Calculated properties

Al3PAs2 [I-4m2], neutral P-on-Al antisite defect (PAl) (next to 4 As), 30-atom simulation cell by r2SCAN → avg. 1NN radial relaxation around the defect (+ outward, − inward) 0.069 Å, maximum change in position of a host atom 0.069 Å
WMoS2Se2 [P-6m2], neutral W-on-Se antisite, 24-atom cell by rev-vdW-DF2 → avg. 1NN radial relaxation around the defect (+ outward, − inward) -0.053 Å, maximum change in position of a host atom 0.071 Å
Al2CS [R3m], neutral S-on-C antisite defect (SC), 28-atom simulation cell by PBEsol → avg. 1NN radial relaxation around the defect (+ outward, − inward) 0.349 Å, maximum change in position of a host atom 0.387 Å
Hf7ZrCN7 [P1], neutral N vacancy (site 5 of 7), 32-atom cell by PBEsol → avg. 1NN radial relaxation around the defect (+ outward, − inward) 0.037 Å, maximum change in position of a host atom 0.070 Å